crystal & case & functional & result \\
\hline
gaseous ZrH⁻ & triplet, anion of: zirconium monohydride & ωB97X-D3(BJ) & distance between the zirconium and hydrogen atoms 1.957 angstrom \\
gas-phase formation of ZrHF₃ and SiH₃SiH₂F from ZrF₄ and Si₂H₆ via ligand exchange & - & ωB97X-D3(BJ) & Zr-H distance (new bond, first product) 1.85 angstrom; Mayer bond order (MBO) of the newly formed Zr–H bond in the first product 0.97; Hirshfeld charge of Zr in the first product 0.95 e; interatomic distance R(Si-F) of the newly created bond in the second product 1.61 angstrom; second-product Mayer bond order for the newly created Si–F bond 1.06; Hirshfeld partial charge on Si at the reaction center of the second product 0.33 e \\